First-principles data

When Ti8CoIr in No. 11 (2/2 SL) is calculated with DFT-r2SCAN, the mean distance from Co to its 8 nearest neighbours is 2.575 Å and the mean distance from Ir to its 8 nearest neighbours is 2.667 Å.